Simulation summary

| crystal | case | theory | remark | v_doped/v_undoped (band velocity at the Fermi surface, supercell folding corrected) | Fermi-surface spectral weight of the unfolded band [%] | Zn band character at E_F [%] | replaced-atom character of the undoped band at the Fermi surface [%] |
|---|---|---|---|---|---|---|---|
| AlSb (space group F-43m) doped with 5.4×10²⁰ cm⁻³ Zn occupying 3.12% of the Al sublattice | periodically repeated neutral impurity, at the pure host's r2SCAN+rVV10 lattice constants, SOC not included | TASK on r2SCAN geometries | not checked against measurements | 0.99 | 91 | 2.2 | 0.4 |
| AlSb (space group F-43m) doped with 2.7×10²⁰ cm⁻³ Zn occupying 1.56% of the Al sublattice | periodically repeated neutral impurity, at the pure host's r2SCAN+rVV10 lattice constants, SOC not included | TASK on r2SCAN geometries | not checked against measurements | 0.96 | 91 | 1.6 | 0.2 |